Computed values

PBEsol run on Ag segregated at the Σ5 (310)[001] symmetric tilt grain boundary in fcc Ir, one segregated atom for every 0.94 nm² of boundary (remark: the same calculation in r2SCAN missed its lab check) finished: segregation energy at the most stable site, relative to a substitutional site in bulk Ir (negative = favorable segregation) = -0.98 eV